First-principles data

When Co₂Ni₃Zn₂Ga₂Ge₂ (space group Immm, no. 71) is calculated with r2SCAN, the largest local moment is 1.31 μB, the saturation magnetization is 0.00 T, the unsigned degree of spin polarisation at E_F is 0.00 % and the energy by which FM order is favored over the best competing order is -23 meV per magnetic atom.

When LiMgGeSe₃ (space group P3̄1m, no. 162) is calculated with derived from HSE06, and from the study of doping limits (r2SCAN, against HSE06's band edges), the Fermi energy range ΔE_F between the two doping limits is 1.00 eV.

When Mg₂Be₃(PO₄)₃(OH) (space group Ccc2, no. 37) is calculated with r2SCAN, the net magnetization is 0.0 μB/atom.

When the (112) surface of AgPbRu2O7 (space group Imma) is calculated with r2SCAN, the surface energy σ is 1.0 J/m^2.

We ran r2SCAN on KTl₇U₂O₁₀ (space group P1, no. 1) and found that its enthalpy of formation is -1.9 eV per atom.

We ran revTPSS on Ti₅N₆ (space group P3, no. 143) and found that its computed E_g is 0.0 eV.

We ran r2SCAN on a (423)-oriented surface of Li₃Mg₂Zn₇In₃Se₂S₁₃ (space group P1, no. 1) and found that its surface energy σ is 0.6 J/m^2.

We ran r2SCAN+rVV10 on the (011) surface of CrMnSi2 (space group P21) and found that its surface energy σ is 2.3 J/m^2.

When As on Se's site in CsDyMgSe3 (space group Cmcm) is calculated with the study of a defect (r2SCAN, against HSE06's band edges), the ΔH_f of the defect at E_F = E_VBM + E_g/2 in its most favorable growth limit is 0.79 eV.

We ran band alignment in G0W0 (on r2SCAN's bands) on a (001)-oriented surface of K₄Na₁₄Ba₉O₁₈ (space group C2/m, no. 12) and found that its IP (G0W0, most stable surface) is 3.02 eV and its EA (G0W0) is -1.67 eV.

When V₉Ru₃Au₄ (space group P4mm, no. 99) is calculated with r2SCAN, the net magnetization is 0.0 μB/atom.

When BaCu3Ni4(P2O7)4 (space group P2) is calculated with r2SCAN+U, the net magnetization is 0.0 μB/atom.

We ran r2SCAN on LiZr₂Ta₂C₃O₂ (space group P3m1, no. 156) and found that its net magnetization is 0.0 μB/atom.

We ran r2SCAN on CdBe₄Te₅ (space group I4̄, no. 82) and found that its K_0 is 54 GPa.

When CsCo₂₀As₆ (space group P3̄m1, no. 164) is calculated with r2SCAN, the largest local moment is 1.92 μB, the saturation magnetization is 1.10 T, the unsigned degree of spin polarisation at E_F is 68 % and the energy by which FM order is favored over the best competing order is 51 meV per magnetic atom.

We ran r2SCAN on the (100) surface of Co3IrSi2P2 (space group P21) (no spin) and found that its electron work function is 4.9 eV.

When zinc-blende GeSi is calculated with r2SCAN+rVV10, the K_0 is 86 GPa.

When GeSi₇ (space group R3̄m, no. 166) is calculated with r2SCAN, the density is 2.74 g cm⁻³, the ΔE vs. competing phases is 4 meV atom⁻¹ and the cohesive energy per atom is 4.57 eV per atom.

We ran r2SCAN on Y₂NiS (space group Cmcm, no. 63) and found that its enthalpy of formation is -1.3 eV per atom.

We ran r2SCAN on CsNb₁₈C₉O₆ (space group P3̄1m, no. 162) and found that its K_0 is 116 GPa.

We ran r2SCAN+rVV10 on LiMgCdAlS4 (space group Pc) and found that its net magnetization is 0.0 μB/atom.

We ran r2SCAN+rVV10 on Ca₃Au₄(BF₄)₂F₂₄ (space group P3, no. 143) and found that its net magnetization is 0.0 μB/atom.

We ran r2SCAN on a (112̄0)-oriented surface of NaPbBi₇Si₆O₂₄ (space group P3, no. 143) and found that its surface energy σ is 0.6 J/m^2.

We ran HSE06 on Te₄O₉ (space group R3̄, no. 148) and found that its computed E_g is 3.6 eV.

When HoIrIn (space group P6̄2m, no. 189) is calculated with r2SCAN, the enthalpy of formation is -0.8 eV per atom.

We ran r2SCAN on InGa₃O₆ (space group Cm, no. 8) and found that its enthalpy of formation is -2.0 eV per atom.

We ran r2SCAN+rVV10 on a neutral vacant Ag site (VAg) in AgHgCd₂InTeS₄ (space group C222₁, no. 20) and found that its vacancy-induced Δμ_tot is 0.00 μB.

When a neutral Pt vacancy in NdPt3Be2 (space group Cmmm) is calculated with r2SCAN with the RPA's correction, the V_Pt formation energy (RPA-corrected) is 1.99 eV.

We ran r2SCAN on the (001) surface of Cu2ZnGeO4 (space group I-42d) and found that its IP is 4.8 eV.

When Sc3RhS6 (space group Fdd2) is calculated with r2SCAN+rVV10, the volume is 20 Å³ per atom.

When Mg₄Co₇Ge (space group Amm2, no. 38) is calculated with r2SCAN, the density is 5.96 g cm⁻³, the ΔE vs. competing phases is 43 meV atom⁻¹, the cohesive energy per atom is 3.70 eV per atom and the DOS(E_F) is 0.63 per eV per atom.

We ran r2SCAN on Fe₂RuHg (space group P4₂/mcm, no. 132) and found that its G is 38 GPa and its E is 106 GPa.